Q: What does HSE06 give for Hg 4f7/2 in monoclinic ordered Hg₀.₅Cd₀.₅O in C2/m?
A: The binding energy from the valence band top is 98.37 eV.

Task: estimate the r2SCAN + spin-orbit coupling result for n-type conduction in stillwellite-type lead borophosphate.
Answer: Seebeck coefficient at 300 K (doping 1e+18 per cm³) -632 μV/K, Seebeck coefficient at 300 K (doping 1e+19 per cm³) -434 μV/K, Seebeck coefficient at 300 K (doping 1e+20 per cm³) -240 μV/K and Seebeck coefficient at 300 K (doping 1e+21 per cm³) -74 μV/K

Task: estimate the r2SCAN+rVV10 result for orthorhombic Tb₂BaS₄ in Pnma (evaluated at temperature T = 600 K).
Answer: median speed (heat carriers along the worst direction) 1.6 km/s and median lifetime (heat carriers along the worst direction) 11 ps

Task: estimate the r2SCAN+U result for cubic Sc₂CoO₄ in Fd3̄m.
Answer: highest phonon frequency 662 cm-1, highest longitudinal phonon frequency at gamma 658 cm-1, mean phonon frequency 357 cm-1, Debye temperature of the mean phonon frequency 685 K, widest phonon gap 27 cm-1 and zero point energy 66.4 meV/atom

Q: What does r2SCAN give for monoclinic BiBa₃O₆ in P2₁/c?
A: The formation energy is -2.13 eV per atom.

Task: estimate the r2SCAN+rVV10 result for triclinic C₃BiH₉ in P1̄ (remark: without LO-TO splitting).
Answer: highest zone-center phonon frequency 3146 cm⁻¹

Task: estimate the r2SCAN + spin-orbit coupling result for rhombohedral MgCaTe₂ in R3̄m.
Answer: undoped Seebeck coefficient (a, 900 K) -237 μV/K and undoped Seebeck coefficient (c, 900 K) -449 μV/K

Q: What does r2SCAN give for Na4MgSi2Se6 in C2?
A: The largest Pockels coefficient is 0.49 pm/V, the largest n3r is 5.28 pm/V and the largest n3r over the permittivity along the field is 0.53 pm/V.

Q: What does r2SCAN+U+rVV10 give for trigonal NiS₂O₆F₂ in P3̄?
A: The formation energy is -1.63 eV per atom.

Q: What does r2SCAN + spin-orbit coupling give for hexagonal PbZnBa in P6₃/mmc (remark: The undoped crystal's own electrons and holes change the coefficient by 10 μV/K or more up to 10²⁰ per cm³ at 300 K, up to 10²⁰ at 600 K and up to 10²¹ at 900 K, and the second set's often at heavier doping and lower temperature too. Those values, of which some even have their sign reversed, hang on the overlap, and on giving electrons and holes the same relaxation time. r2SCAN can close a real gap. HSE06 gives these bands no gap)?
A: The undoped Seebeck coefficient (a, 300 K) is -30 μV/K, the undoped Seebeck coefficient (a, 600 K) is -46 μV/K, the undoped Seebeck coefficient (a, 900 K) is -51 μV/K, the undoped Seebeck coefficient (c, 300 K) is -28 μV/K, the undoped Seebeck coefficient (c, 600 K) is -49 μV/K and the undoped Seebeck coefficient (c, 900 K) is -64 μV/K.

Task: estimate the r2SCAN + spin-orbit coupling result for NbFeP in Pnma (remark: The undoped crystal's own electrons and holes change the coefficient by 10 μV/K or more up to 10²¹ per cm³ at 300 K, up to 10²¹ at 600 K and up to 10²¹ at 900 K, and the second set's often at heavier doping and lower temperature too. Those values, of which some even have their sign reversed, hang on the overlap, and on giving electrons and holes the same relaxation time. r2SCAN can close a real gap).
Answer: undoped Seebeck coefficient (c, 300 K) 5 μV/K, undoped Seebeck coefficient (c, 600 K) 13 μV/K and undoped Seebeck coefficient (c, 900 K) 22 μV/K

Q: What does HSE06 + spin-orbit coupling give for n-type conduction in chalcopyrite copper aluminum disulfide in I4̄2d?
A: The Seebeck coefficient at 300 K (doping 1e+18 per cm³) is -426 μV/K, the Seebeck coefficient at 300 K (doping 1e+19 per cm³) is -236 μV/K, the Seebeck coefficient at 300 K (doping 1e+20 per cm³) is -105 μV/K and the Seebeck coefficient at 300 K (doping 1e+21 per cm³) is -34 μV/K.